First-principles data

According to r2SCAN meta-GGA, GeS2 (Fdd2) has a lattice thermal conductivity κ_a at 300 K from r2SCAN BTE calculations of 1.24 W/m-K, a κ_L along b at 300 K (r2SCAN, phonon BTE) of 0.96 W/m-K, a κ_L along c at 300 K (r2SCAN-BTE) of 0.53 W/m-K, a MFP below which phonons contribute 50% of κ_lat at 300 K (r²SCAN, BTE) of 8.7 nm, a directionally averaged lattice thermal conductivity κ_l at 300 K for a monoisotopic composition (Peierls–Boltzmann equation, r2SCAN) of 0.93 W/m-K and a 4ph scattering rate Γ_4ph normalised by the total rate for heat-carrying modes at 300 K (BTE with r2SCAN force constants) of 39.0 %.
According to r²SCAN+rVV10, CrGeS3 (R-3) (remark: without scattering by spins) has a lattice thermal conductivity κ_a at 300 K from r2SCAN BTE calculations of 28.38 W/m-K, a κ_L along b at 300 K (r2SCAN, phonon BTE) of 28.38 W/m-K, a κ_L along c at 300 K (r2SCAN-BTE) of 3.11 W/m-K, a directionally averaged lattice thermal conductivity κ_l at 300 K for a monoisotopic composition (Peierls–Boltzmann equation, r2SCAN) of 20.73 W/m-K and a lattice thermal conductivity along the most conductive direction at 300 K (dispersion-corrected r2SCAN) of 28.4 W/m-K.
At the r²SCAN+rVV10 level, AgCuHgGeTe₄ (I-4, #82) (remark: without scattering by electrons) shows a lattice thermal conductivity κ_a at 300 K from r2SCAN BTE calculations of 1.28 W/m-K, a κ_L along b at 300 K (r2SCAN, phonon BTE) of 1.28 W/m-K, a κ_L along c at 300 K (r2SCAN-BTE) of 1.30 W/m-K, a directionally averaged lattice thermal conductivity κ_l at 300 K for a monoisotopic composition (Peierls–Boltzmann equation, r2SCAN) of 1.30 W/m-K and a lattice thermal conductivity along the most conductive direction at 300 K (BTE, r2SCAN) of 1.30 W/m-K.
Experiment gives CaWO4 (I41/a) a thermal conductivity of 4.6 W/(m K) (single crystal). At the r2SCAN meta-GGA level, CaWO4 (I41/a) shows a lattice thermal conductivity κ_a at 300 K from r2SCAN BTE calculations of 2.92 W/m-K, a κ_L along b at 300 K (r2SCAN, phonon BTE) of 2.92 W/m-K, a κ_L along c at 300 K (r2SCAN-BTE) of 2.66 W/m-K, a MFP below which phonons contribute 50% of κ_lat at 300 K (r²SCAN, BTE) of 11.4 nm, a directionally averaged lattice thermal conductivity κ_l at 300 K for a monoisotopic composition (Peierls–Boltzmann equation, r2SCAN) of 2.84 W/m-K and a 4ph scattering rate Γ_4ph normalised by the total rate for heat-carrying modes at 300 K (BTE with r2SCAN force constants) of 5.1 %.
At the r2SCAN meta-GGA level, PtIn₆Ge₂O₉ (Fm-3m, #225) shows a lattice thermal conductivity κ_a at 300 K from r2SCAN BTE calculations of 2.08 W/m-K, a κ_L along b at 300 K (r2SCAN, phonon BTE) of 2.08 W/m-K, a κ_L along c at 300 K (r2SCAN-BTE) of 2.08 W/m-K, a MFP below which phonons contribute 50% of κ_lat at 300 K (r²SCAN, BTE) of 23.1 nm, a directionally averaged lattice thermal conductivity κ_l at 300 K for a monoisotopic composition (Peierls–Boltzmann equation, r2SCAN) of 2.09 W/m-K and a 4ph scattering rate Γ_4ph normalised by the total rate for heat-carrying modes at 300 K (BTE with r2SCAN force constants) of 15.0 %.
Experimentally, CuAlO2 (R-3m) has a thermal conductivity of 3.5 W/(m K) (delafossite, 298 K, bulk material) and a thermal conductivity of 3.5 W/(m K) (delafossite, 298 K). According to r2SCAN meta-GGA, delafossite CuAlO₂ (R-3m, #166) has a lattice thermal conductivity κ_a at 300 K from r2SCAN BTE calculations of 56.08 W/m-K, a κ_L along b at 300 K (r2SCAN, phonon BTE) of 56.08 W/m-K, a κ_L along c at 300 K (r2SCAN-BTE) of 74.37 W/m-K, a MFP below which phonons contribute 50% of κ_lat at 300 K (r²SCAN, BTE) of 82.8 nm, a directionally averaged lattice thermal conductivity κ_l at 300 K for a monoisotopic composition (Peierls–Boltzmann equation, r2SCAN) of 63.08 W/m-K and a 4ph scattering rate Γ_4ph normalised by the total rate for heat-carrying modes at 300 K (BTE with r2SCAN force constants) of 9.8 %.
According to r2SCAN meta-GGA, Ba₃Sn₂ (P4₃2₁2, #96) has a lattice thermal conductivity κ_a at 300 K from r2SCAN BTE calculations of 0.72 W/m-K, a κ_L along b at 300 K (r2SCAN, phonon BTE) of 0.72 W/m-K, a κ_L along c at 300 K (r2SCAN-BTE) of 0.71 W/m-K, a MFP below which phonons contribute 50% of κ_lat at 300 K (r²SCAN, BTE) of 17.9 nm, a directionally averaged lattice thermal conductivity κ_l at 300 K for a monoisotopic composition (Peierls–Boltzmann equation, r2SCAN) of 0.72 W/m-K and a 4ph scattering rate Γ_4ph normalised by the total rate for heat-carrying modes at 300 K (BTE with r2SCAN force constants) of 7.1 %.
According to r2SCAN meta-GGA, Al₂GeS (I-42d, #122) has a lattice thermal conductivity κ_a at 300 K from r2SCAN BTE calculations of 16.38 W/m-K, a κ_L along b at 300 K (r2SCAN, phonon BTE) of 16.38 W/m-K, a κ_L along c at 300 K (r2SCAN-BTE) of 17.42 W/m-K, a MFP below which phonons contribute 50% of κ_lat at 300 K (r²SCAN, BTE) of 145.8 nm, a directionally averaged lattice thermal conductivity κ_l at 300 K for a monoisotopic composition (Peierls–Boltzmann equation, r2SCAN) of 17.48 W/m-K and a 4ph scattering rate Γ_4ph normalised by the total rate for heat-carrying modes at 300 K (BTE with r2SCAN force constants) of 6.8 %.